Simulation summary

formula; space group; method; remark; ΔH_f [eV atom⁻¹]
magnesium zinc selenide MgZnSe2; I-42d, #122; DFT-HSE06; -; -1.13
chromium gallium selenide Cr2Ga2Se5; P-3m1, #164; rVV10; -; -0.40
In5Sb3As2; C2, #5; DFT-PBEsol; -; -0.11
tungsten arsenide WAs2; C2/m, #12; DFT-r2SCAN; -; -0.07
C3H5N3O8; Cmc21, #36; rVV10; -; -0.32
Rb2TlRuF6; Fm-3m; SevenNet-l3i5 (machine-learned potential); -; -2.18
lanthanum iron germanide LaFe2Ge; P63/mmc, #194; DFT-HSE06; doubtful: it includes the strain energy of another functional's geometry; -0.02
AuSi4Sb2; C2/m, #12; DFT-PBEsol; -; 0.21